Crystal  Functional  Magnetic moment per atom [Bohr magnetons per atom]
cubic Laves phase LaRu2  optB88-vdW  0.00